DFT results

first transition state (TS1) along the pathway by which HF breaks the Si–N bond of Si(NH2)3-N(CH3)SiH3 (a cluster representing SiCN) in water, 3 further explicit waters, etchant at 1 mol/L, associative path; at this point: Si-F forms by ωB97M-V/SMD//B3LYP-D4 → Wiberg bond order between the central Si and the leaving N 0.74, IAO charge on the central Si atom 1.73 e, IAO charge q(N) of the leaving atom -1.02 e, Wiberg index of the developing Si···F bond 0.16
bare Ru(0001), ordered monolayer of the thiol C11H25NS (R-SH → RS* + ½ H2, R = 11-aminoundecyl), 4.54 molecules per nm², 2 per cell by optB88-vdW on rev-vdW-DF2 geometries (remark: this kind of calculation missed its lab check; such changes were mostly too negative; noisy by about 0.05 eV) → work function change upon coating -2.07 eV
SiO2 in the amorphous state, reaction Si-O + HBr → Si-Br + H-O of one molecule with one Si-O bond, one bond chosen for product stability, 1.62 Å long, coordination 4 O at the attacked Si and 2 Si at the leaving O, angle at that O 143° by transition-state theory on r²SCAN+rVV10 (remark: not checked against measurements; a learned potential made the glass; no tunnelling or back reaction) → decadic logarithm of the kinetic prefactor in s⁻¹ with the zero-point vibrational term at 900 °C 11.5
reaction Ti(N(CH3)2)* → Ti(CH3NCH2)* + H* on Si-terminated C49-TiSi2(021) (axes a < c < b) by optB88-vdW//rev-vdW-DF2 (remark: the same calculation in rev-vdW-DF2 missed its lab check; the barrier may be too low, as DFT didn't follow the whole path) → E_TS − E_IS, with the adsorbed reactant as initial state 1.05 eV
Cu3Al (Pmmn, No. 59), antisite disorder, long-range order parameter S = 0.00, with 1 fully ordered and 0 fully disordered by r²SCAN on PBEsol geometries → approximate Al share of the projected DOS at the Fermi level 10 %, approximate Cu share of the projected DOS at the Fermi level 90 %
ZnF2 (110) surface, reaction Zn* + F* + SiBr4(g) → ZnBr* + SiFBr3(g) at a top Zn atom (originally bonded to 5 F), 1.65 nm² supercell by HSE06-D3(BJ)//r²SCAN+rVV10 (remark: not checked against measurements) → reaction energy of the ligand uptake step -0.91 eV
Si-O hydrolysis aided by H2NCH2CH2NH2 (aqueous, SiO2 modeled as the cluster Si(OH)3-OSi(OH)3), with 3 extra explicit water molecules and 1 M etchant, via an associative route by LC-ωPBE-D3(BJ)/SMD//B3LYP-D4 (remark: this method missed its lab check) → free energy of the pre-reaction complex with respect to the isolated reactants at 25 °C -4.5 kJ mol⁻¹, Gibbs energy of activation for TS1 measured from the separated reactants (Si-O formation and H transfer, 25 °C) 38.3 kJ mol⁻¹, free energy ΔG of the reaction intermediate referenced to infinitely separated reactants (adduct, 25 °C) 23.0 kJ mol⁻¹, G_rel(TS2) at 25 °C (Si–O bond rupture, isolated reactants = 0) 41.0 kJ mol⁻¹, free energy of the product complex with respect to the isolated reactants at 25 °C -1.1 kJ mol⁻¹
Hf5Pd9P7 (Amm2, No. 38), DFT-r2SCAN optimised structure, a_0 < c_0 < b_0 by DFT-PBEsol → G/A (ballistic) across (111) 0.155 ×10¹⁵ S/m²
perovskite SrTiO3:Ba (4 Ba_Sr per 8 f.u.), one quasi-random cell, stress-free, space group Cc by r²SCAN+rVV10 (remark: not checked against measurements) → O character of the VBM 0.99, proportion of the conduction band edge derived from titanium states 0.92, proportion of the conduction band edge derived from oxygen states 0.06
near-interface O vacancy in interface model 3 of SiO2 on Si(001), z = 5.6 Å into a-SiO2 (z = 0 at interface 1), bonding neighbors: 2 Si by DFT-HSE06 (remark: one site in one model) → net spin moment, q = +1 1 μB, shortest Si-Si distance across the vacancy in charge state +1 4.80 Å, max. Hirshfeld spin per atom (Si, q = +1) 0.69 μB
WC (P-6m2, No. 187), free-standing 0.46 nm diameter [10-10] nanowire, longitudinal transport at 300 K, one 8-atom W4C4 unit per period by DFT-r2SCAN (remark: not checked against measurements; partly reconstructed from the ideal cut; gapped, so only thermal carriers conduct and the value is very unsure) → ballistic conductance G_b 0.000 G₀, specific ballistic conductance G_b/A 0.000 ×10¹⁵ S/m², per-area ballistic conductance ratio (G/A)/(G/A)_bulk 0.0001, conductivity relative to bulk at the same constant relaxation time 0.000
amorphous Al2O3 with 7.2 OH per nm², bis(ethylbenzene)molybdenum adsorbed on a full inhibitor layer of (dimethylamino)trimethylsilane (bound by SiMe3(NMe2) + H* → SiC3H9* + C2H7N; 2.7 per nm²), less one molecule per cell,, 1.11 nm² cell by transition-state theory on optB88-vdW//r²SCAN+rVV10 (remark: not checked against measurements; crowded by its periodic images; one patch of a glass that a learned potential made; the slab has a lower form; with estimated vibrations) → Arrhenius E_des for intact molecular desorption at 250 °C 1.18 eV, log10 of the molecular desorption rate constant in s⁻¹ at 150 °C 4.4, log10 of the molecular desorption rate constant in s⁻¹ at 250 °C 7.1, log10 of the molecular desorption rate constant in s⁻¹ at 350 °C 8.9
GaAs, B(Ga) by DFT-r2SCAN → QTAIM charge of the B atom with the defect in the 0 charge state 0.24 e
monolayer GeSe in the SnS structure, after relaxation of an initially polar structure by DFT-r2SCAN (remark: not checked against measurements) → valence band edge referenced to the upper vacuum level -5.145 eV, conduction-band minimum (CBM) measured from the upper-surface vacuum level -3.346 eV
β-Si3N4 (P63/m, No. 176), V(N)-C(N) complex, charge 0, on the N site with 3 Si at 1.73 Å and the N site with 3 Si at 1.73 to 1.74 Å, atom: Si with 1 C at 1.68 Å and 2 N at 1.70 Å, 1.7 Å from the defect by PBEsol ΔSCF on r²SCAN geometries (remark: such values missed their lab check; the frozen core may make Si's shifts 10 to 20% too large) → change in silicon 2p binding energy from its perfect-crystal value -0.56 eV
gas-phase oxidative addition RhCp + CH4 → RhH(CH3)Cp by PW6B95-D3(BJ)//ωB97X-D3(BJ) (remark: the same calculation in ωB97M-V missed its lab check on activation energies; DFT didn't confirm the whole path; part of the path wasn't followed, so the barrier may be higher) → relative enthalpy of the triplet transition state for step 2 of 2 at 298 K (separated reactants = 0) 32.0 kJ mol⁻¹